crystal & symmetry & system & theory & volume [Å³ per atom] \\
\hline
krypton (Kr) & Fm-3m & at a pressure of 6 GPa & CHGNet 0.3.0+D3(BJ) (machine-learned potential) & 25.9 \\
C4H12Br4FeP & F-43m & at a pressure of 1.5 GPa & rVV10 & 13.4 \\
ordered Sn0.5Ge0.25Si0.25O2 & I-4 & - & PBEsol & 10.1 \\
BaPbTi2O6 & Amm2 & under uniaxial strain of +2.4% in the [010] direction & SCAN & 12.9 \\
MnCrP2 & P6_3/mmc & - & AM05 & 11.8 \\
Sn4Se3SC4N4F4 & Pm & biaxial ε∥ = +0.75%, (001) plane & r2SCAN+rVV10 & 20.2 \\
Y4Pt3Ga & Pmm2 & - & PET-OMAD-S (machine-learned potential) & 21.8 \\
In3Al4AsBi6 & R3m & under uniaxial strain of +0.8% in the [0001] direction & r2SCAN & 33.6 \\
TiTaO4 & I-4m2 & - & PBEsol & 12.2 \\
Zr2Ru6C & Fm-3m & - & r2SCAN & 14.2 \\
CuMn2Al3 & P4/mmm & - & SevenNet-0 (machine-learned potential) & 13.3 \\
Mg2Nb3O8 & C2/m & - & PBEsol & 11.7 \\